We ran r2SCAN on a 2D sheet of BiSbSe3 (under an in-plane biaxial strain of +1.2%) (remark: doubtful) and found that its hole effective mass (harmonic mean over directions) is 0.988 mₑ.
When Cs2Pt3S2Se2 in Fmm2, No. 42 (biaxially strained by -1% in the (001) plane) is calculated with PBEsol, the hole effective mass (harmonic mean over directions) is 1.083 mₑ, the E(ε) − E(0) is 1.420 meV/atom and the mean in-plane stress σ∥ (positive = tensile) is -0.808 GPa.
When Li2TaNbO6 in C2, No. 5 ((001) in-plane biaxial strain of -4.5%, no out-of-plane cell relaxation) is calculated with PBE (remark: doubtful), the hole effective mass (harmonic mean over directions) is 1.492 mₑ.
We ran PBE on Zn3P2O8 in C2/c, No. 15 (+1.2% [001] uniaxial strain) (remark: doubtful) and found that its hole effective mass (harmonic mean over directions) is 3.402 mₑ.
When Ba2LaNbO6 in C2/m, No. 12 ((010) in-plane biaxial strain of -2.4%, no out-of-plane cell relaxation) is calculated with AM05, the hole effective mass (harmonic mean over directions) is 1.397 mₑ.
We ran GLLB-SC on orthorhombic tin selenide in Pnma, No. 62 and found that its hole effective mass (harmonic mean over directions) is 0.269 mₑ. Experimentally, it has a hole mass of 0.15 m_e (orthorhombic, density-of-states).
We ran PBE on Ba2ZrTiO6 in P4/mmm, No. 123 (at 4 GPa) (remark: doubtful) and found that its hole effective mass (harmonic mean over directions) is 1.303 mₑ.
When ordered Sc0.25In0.75N in Cm, No. 8 is calculated with r2SCAN, the hole effective mass (harmonic mean over directions) is 0.375 mₑ.
We ran PBEsol on Ba2LiScO4 in P4/mmm, No. 123 and found that its hole effective mass (harmonic mean over directions) is 0.924 mₑ.
When MgCdGa4O8 in F-43m, No. 216 is calculated with WC (remark: doubtful), the hole effective mass (harmonic mean over directions) is 3.468 mₑ.
When NaTaS3 in R3c, No. 161 is calculated with PBE, the hole effective mass (harmonic mean over directions) is 0.924 mₑ.
We ran PBEsol on KLaTi2O6 in Amm2, No. 38 (+3% strain along [100], no Poisson relaxation) (remark: doubtful) and found that its hole effective mass (harmonic mean over directions) is 1.173 mₑ.
We ran PBEsol+D3(BJ) on AsAlO3 in R3m, No. 160 (at 4.5 GPa) and found that its hole effective mass (harmonic mean over directions) is 1.323 mₑ.
We ran vdW-DF2 on ordered CdS0.875Se0.125 in P3m1, No. 156 and found that its hole effective mass (harmonic mean over directions) is 0.325 mₑ.
When Mg4HfTiSe8 in P222_1, No. 17 is calculated with PBEsol, the hole effective mass (harmonic mean over directions) is 0.492 mₑ.
When ordered GeSe0.5Te0.5 in Pmn2_1, No. 31 (+1.12% shear deformation between [001] and [010]) is calculated with r2SCAN, the hole effective mass (harmonic mean over directions) is 0.205 mₑ.
We ran PBEsol on ordered Ga0.8Al0.2As in I-4, No. 82 and found that its hole effective mass (harmonic mean over directions) is 0.105 mₑ.
When InGaO3 in Cm, No. 8 is calculated with mBJ (remark: doubtful), the hole effective mass (harmonic mean over directions) is 3.640 mₑ.
We ran LDA on TiSiC2 in P-4m2, No. 115 and found that its hole effective mass (harmonic mean over directions) is 1.149 mₑ.
We ran r2SCAN on ordered Sc0.625In0.375N in Pmm2, No. 25 (+2.4% [010] uniaxial strain) (remark: doubtful) and found that its hole effective mass (harmonic mean over directions) is 0.604 mₑ.
When Sr2TiPbO6 in Fm-3m, No. 225 is calculated with revPBE, the hole effective mass (harmonic mean over directions) is 1.233 mₑ.
We ran PBE on ordered W0.5Mo0.5O3 in P2_1/m, No. 11 (-2% [001] uniaxial strain) and found that its hole effective mass (harmonic mean over directions) is 1.738 mₑ.
We ran PBEsol on PbSi5N8 in F-43m and found that its hole effective mass (harmonic mean over directions) is 0.985 mₑ.
When MnSbS3 in R-3, No. 148 (biaxially strained by -2.4% in the (0001) plane) is calculated with rVV10, the hole effective mass (harmonic mean over directions) is 1.926 mₑ, the maximum local spin moment is 2.423 μB, the E(ε) − E(0) is 11.07 meV/atom and the mean in-plane stress σ∥ (positive = tensile) is -3.608 GPa.